compound, space group, case, functional, remark, formation energy [eV/atom], experiment
Mg3In2Ge3, Immm, -, DFT (PBEsol), -, -0.05, -
tetragonal Br2CsCu, P4/nmm, -, PET-OMAD-S (machine-learned potential), -, -1.10, -
orthorhombic Cu2ZnGeS4 (CZGeS), Ama2, -, DFT (r2SCAN), -, -0.47, -
tetragonal AlB4N5, I-4, -, rVV10, doubtful: it includes the strain energy of another functional's geometry, -1.12, -
cubic Au3Ti, Pm-3m, -, BLYP, doubtful, -0.10, -
hexagonal AlC2Nb5, P-6m2, -, DFT (PBEsol), -, -0.44, -
orthorhombic Mn3Ni7PdPt, Fmmm, -, DFT (r2SCAN), -, -0.26, -
CrGa12, Im-3, -, DFT (r2SCAN), doubtful, 0.04, -
monoclinic Al2SSe, Cm, -, SCAN, doubtful: it includes the strain energy of another functional's geometry, -0.89, -
orthorhombic Bi3CsK, Fmmm, -, PET-MAD-S 1.6 (machine-learned potential), doubtful: it relaxed to a cell whose proportions differ from the given one's by over 8%, -0.43, -
Sn2Se, P63/mmc, -, r2SCAN+SOC, -, -0.01, -
rhombohedral Ag2F3, R-3c, initial structure: R-3c, DFT (r2SCAN), -, -1.23, -
hexagonal GeC (germanium carbide), P6_3/mmc, -, RPA@r2SCAN, -, 0.76, -
cubic Co3Si, Pm-3m, "spin-polarized, FM", RPA@PBEsol, doubtful: it includes the strain energy of another functional's geometry, -0.14, -
SnGe4Si7, Cm, -, DFT (LDA), doubtful: it includes the strain energy of another functional's geometry, 0.06, -
trigonal H2Mg2O3, P-3m1, -, r2SCAN+D3(BJ), -, -2.19, -
orthorhombic Fe2Ni4PdPt, Pmm2, -, DFT (r2SCAN), -, -0.16, -
Ba5SrLa2Sn8, I4/mmm, -, DFT (r2SCAN), -, -0.71, -
rhombohedral Ag8In3Sn, R3m, -, hybrid DFT (HSE06), -, 0.03, -
monoclinic Hg6S2SeTe3, C2/m, -, DFT (r2SCAN), doubtful, -0.03, -
rhombohedral Be2F8Na2Sr, R-3m, -, SG4, doubtful: it includes the strain energy of another functional's geometry, -3.19, -
tetragonal MoSi2 (moly disilicide), P4/mmm, -, DFT (r2SCAN), -, -0.04, MoSi2 (I4/mmm): formation enthalpy = -131.9 kJ/mol (298 K)
tetragonal Ni4Si, P4/nmm, -, DFT (PBEsol), -, -0.22, -
Ge3S4Te2, P-3m1, -, hybrid DFT (HSE06), doubtful: it includes the strain energy of another functional's geometry, -0.02, -
trigonal Hf2S5SeZr, P3m1, -, rev-vdW-DF2, -, -1.66, -
orthorhombic C2Pb2Sn, Imm2, -, r2SCAN+rVV10, -, 1.14, -
rhombohedral Ge2P2Sr, R-3m, -, DFT (LDA), doubtful: it includes the strain energy of another functional's geometry, -0.47, -
orthorhombic B3N2P, Fmm2, -, r2SCAN+D3(BJ), -, -0.62, -
Cs2PdF3I, Amm2, -, MS2, doubtful: it includes the strain energy of another functional's geometry, -1.89, -
cubic Cu4InLi, F-43m, -, DFT (PBEsol), -, -0.09, -
monoclinic As3BiTe6, P2_1/m, -, DFT (r2SCAN), -, -0.04, -
rhombohedral AsKSeTe, R3m, -, DFT (LDA), -, -0.56, -